Compound, Case, Theory, Remark, Result
amorphous InGaZnO4, "In atom (neighbours O at 2.04, 2.07, 2.11, 2.15 and 2.20 Å; nearest metal Ga at 3.19 Å; 4.93 Å from the defect) at an O vacancy holding one H (charge 0; as H on metal; the missing O was bonded to 2 Ga and 1 Zn; nearest metals Zn at 1.8 Å, Ga at 1.9 Å, Ga at 1.9 Å, Zn at 3.2 Å and In at 3.3 Å)", HSE06 on r2SCAN geometries, a learned potential made the glass; it may ionize in a larger cell; this form is never the stable one in HSE06, local s spin magnetization inside the PAW sphere 0.003 electrons; p-orbital spin population in the atom's PAW sphere 0.002 electrons; d-projected spin population within the atomic PAW sphere 0.001 electrons
diamond cubic silicon, "(N_Si–O_i) defect complex, charge 0, spin 1/2, about C1 symmetry, nucleus: Si with 4 Si at 2.35 to 2.36 Å, 3.72 Å from the atom with the most spin", HSE06, -, net unpaired spin inside the atomic Voronoi polyhedron 0.035 electrons; integrated s spin density inside the atomic PAW sphere 0.004 electrons; p-orbital spin population in the atom's PAW sphere 0.011 electrons; d-orbital spin population in the atom's PAW sphere 0.002 electrons
AlH3(N(CH3)3) adsorbed on Al-terminated RuAl(100) precovered with 2.5 acac per nm², "1.61 nm² cell, acac: acetylacetonate", optB88-vdW//rev-vdW-DF2, the same calculation in rev-vdW-DF2 missed its lab check on clean surfaces; the clean surface's cell may differ in width, adsorption energy relative to that on the clean surface (positive = destabilized) 0.20 eV
monolayer SnS in the SnS-type structure, "strained by +4% along zigzag and clamped along armchair, atoms relaxed from a polar structure", r2SCAN+rVV10, not checked against measurements, "2D normal stress along the armchair axis (tension positive, compression negative) 0.61 N/m; 2D membrane stress in the zigzag (ZZ) direction (+ tensile, − compressive) 1.49 N/m"